Calculated properties

* LiMoSO (R3m, No. 160): DFT (PBEsol) volume 12 Å³ per atom